- hexagonal Y₂ScGa₆ in P6/mmm: HSE06 hybrid DFT calculated Eg 0.00 eV
- (110)-oriented tetragonal Mg₄MnPd₅ surface in P4/mmm, 6.4 Å film: HSE12s (remark: not the ground state) calculated Eg 0.00 eV
- (110)-oriented orthorhombic Ca₂MgWN₄ surface in Pmn2₁, 9.5 Å film: HISS calculated Eg 3.29 eV
- IrPdPtAgO6 in R3: r2SCAN+D3(BJ)-ATM calculated Eg 0.00 eV
- (100)-oriented monoclinic Ti₂Al₅ surface in C2/m, 11.3 Å film: DFT-LDA calculated Eg 0.00 eV
- orthorhombic Sr₂CdBi₂ in Cmc2₁: HSE06 hybrid DFT calculated Eg 0.45 eV
- BaCa2MgSnSiO8 in P3: GGA-PBEsol calculated Eg 3.23 eV
- monoclinic Y₃Au₂Ge₄ in C2/m: HSE06 hybrid DFT calculated Eg 0.00 eV
- PdAu₄Ag₃, thin (100)-oriented layer, about 10 Å thick ({110} on the underlying tetragonal axes), with Cu for the outermost Ag: HISS calculated Eg 0.00 eV
- (11-20)-oriented trigonal MgCd₂STe₂ surface in P3m1, 4.4 Å film: HSE06 hybrid DFT calculated Eg 3.17 eV
- CsHg₂GaSe₄, thin (001)-oriented layer, about 9 Å thick (on the ordered crystal's own axes), with Cd for the outermost Hg: HSE06 hybrid DFT calculated Eg 2.61 eV
- ZnCu3S4 in P-43m: HSE06 hybrid DFT calculated Eg 0.00 eV
- Ca2Pd6Sn in P-3m1, (0001) surface, 11.9 Å film: HSE06 hybrid DFT calculated Eg 0.00 eV
- (001)-oriented tetragonal CdSn₄Se₅ surface in I4/mmm, 14.7 Å film: HSE06 hybrid DFT calculated Eg 0.00 eV
- rhombohedral NiGeO₃ in R-3: HSE06 hybrid DFT calculated Eg 4.68 eV
- SnHg3Se4 in Pmn21: HISS+SOC calculated Eg 1.40 eV